Calculated properties

F-covered TiN(100) at a coverage of 11.2 F atoms/nm², starting from the clean surface, 0.71 nm² cell by r2SCAN+rVV10 (remark: the slab may be too thin) -> back-bond scission count per cell 0.0
O-adsorbed cubic TaN(100) (θ = 10.4 O/nm², initially adsorbate-free surface), 0.77 nm² cell by r2SCAN+rVV10 (remark: a rebuilt layer, which a real surface needn't reach; r2SCAN+rVV10's magnetism here may be an artefact; the slab may be too thin; the starting surface has a lower form) -> back-bond scission count per cell 20
Si0.5Ge0.5(100)-(2×1), with one H on each dimer atom, after replacing 0.8 H per nm² by I, 1.23 nm² cell by r2SCAN+rVV10 (remark: one random arrangement of the alloy) -> back-bond scission count per cell 0.0
initially clean monoclinic ZrO₂(-111) with 3.0 HCl per nm² adsorbed, 1.33 nm² cell by r2SCAN+rVV10 -> back-bond scission count per cell 0.0
initially bare AlN(10-10) after substitution of 3.2 N per nm², each by 3 F, 0.93 nm² cell by r2SCAN+rVV10 -> back-bond scission count per cell 0.0
initially clean Si(100)-p(2×2) with buckled dimers after adsorption of 8.5 H atoms per nm², 1.18 nm² cell by r2SCAN+rVV10 (remark: a rebuilt layer, which a real surface needn't reach) -> back-bond scission count per cell 1
Pt(111) surface carrying 3.7 adsorbed bromine atoms per nm², with no termination before adsorption, 0.80 nm² cell by r2SCAN+rVV10 (remark: r2SCAN+rVV10's magnetism here may be an artefact) -> back-bond scission count per cell 0.0
otherwise bare amorphous Al₂O₃ slab carrying 2.7 adsorbed HF per nm², 1.11 nm² cell by r2SCAN+rVV10 (remark: a rebuilt layer, which a real surface needn't reach; one patch of a glass that a learned potential made) -> back-bond scission count per cell 2
amorphous HfO2 with 6.7 OH per nm², after replacing 0.8 OH per nm² by F, 1.20 nm² cell by r2SCAN+rVV10 (remark: one patch of a glass that a learned potential made) -> back-bond scission count per cell 0.0
O-covered NiAl(110) at a coverage of 4.3 O atoms/nm², starting from the clean surface, 0.92 nm² cell by r2SCAN+rVV10 -> back-bond scission count per cell 0.0
4H-SiC(0001), with one H on each top Si atom, after replacing 6.1 H per nm² by F, 0.98 nm² cell by r2SCAN+rVV10 (remark: on the hexagonally stacked one of this polytype's two terraces) -> back-bond scission count per cell 0.0
initially bare wurtzite ZnO(10-10), after adsorbing 6.0 HBr per nm², 1.34 nm² cell by r2SCAN+rVV10 (remark: a rebuilt layer, which a real surface needn't reach) -> back-bond scission count per cell 3
Ru(0001) surface carrying 4.0 adsorbed hydrogen atoms per nm², with no termination before adsorption, 0.76 nm² cell by r2SCAN+rVV10 -> back-bond scission count per cell 0.0
GaN(0001) with every outermost Ga singly capped (OH:H₂O = 3:1), following OH → F ligand exchange at 2.9 nm⁻², 1.05 nm² cell by r2SCAN+rVV10 (remark: the polar slab has an unscreened field; the starting surface has a lower form) -> back-bond scission count per cell 0.0
hydroxylated rutile SnO2(110), with 4.7 terminal OH and 4.7 bridging OH per nm², after adsorbing 6.2 HCl per nm², 1.29 nm² cell by r2SCAN+rVV10 (remark: sensitive to the slab's thickness) -> back-bond scission count per cell 0.0
F-bearing a-SiO₂ + 4.1 HF(ads)/nm² in a rearranged geometry, 1.45 nm² cell by r2SCAN+rVV10 (remark: a rebuilt layer, which a real surface needn't reach; one patch of a glass that a learned potential made) -> back-bond scission count per cell 6
F-substituted, OH-terminated amorphous InGaZnO₄ (rearranged, 3.4 OH nm⁻² replaced), 1.16 nm² cell by r2SCAN+rVV10 (remark: one patch of a glass that a learned potential made) -> back-bond scission count per cell 0.0
Ge(111), with one H on each top Ge atom, after replacing 2.4 H per nm² by I, 1.25 nm² cell by r2SCAN+rVV10 -> back-bond scission count per cell 0.0
Cu(111) surface carrying 1.5 adsorbed chlorine atoms per nm², with no termination before adsorption, 0.66 nm² cell by r2SCAN+rVV10 -> back-bond scission count per cell 0.0
Al(111) surface carrying 7.3 adsorbed fluorine atoms per nm², with no termination before adsorption, 0.83 nm² cell by r2SCAN+rVV10 (remark: a rebuilt layer, which a real surface needn't reach) -> back-bond scission count per cell 16
In₂O₃(111) (bixbyite, initially clean) + 4.5 H(ads) per nm², 1.78 nm² cell by r2SCAN+rVV10 (remark: a rebuilt layer, which a real surface needn't reach; electrons probably enter the slab's conduction band, so it's sensitive to the cell and method) -> back-bond scission count per cell 1
Ir(111) surface carrying 15.7 adsorbed fluorine atoms per nm², with no termination before adsorption, 0.76 nm² cell by r2SCAN+rVV10 -> back-bond scission count per cell 0.0
Ni(111) surface carrying 14.4 adsorbed chlorine atoms per nm², with no termination before adsorption, 0.62 nm² cell by r2SCAN+rVV10 (remark: a rebuilt layer, which a real surface needn't reach; its electronic state is in doubt) -> back-bond scission count per cell 16
Si₃N₄(10-10) (β phase, clean surface + 2.3 adsorbed HCl per nm²), 1.32 nm² cell by r2SCAN+rVV10 (remark: a rebuilt layer, which a real surface needn't reach) -> back-bond scission count per cell 3